Calculated properties

1. magnesium metasilicate in #12, (100) surface plane, 6.2 Å film: SevenNet-l3i5 (machine-learned potential) E_surf 0.1 J m⁻²